Simulation summary

Calculations on a Ge atom (bonded to 3 Ge at 2.48 to 2.54 Å; 4.7 Å from the defect's centre; 2.1 Å into the Ge from the interface) at interstitial H (charge -1; 5.0 Å into the Ge from the interface) in a stack of GeO2 on Ge(001) with r2SCAN ΔSCF on HSE06 geometries (remark: atoms' shifts narrowly missed their lab check; one small model of the interface) yield a core-level Ge 2p binding-energy shift (relative to the same atom without the defect) of -0.82 eV.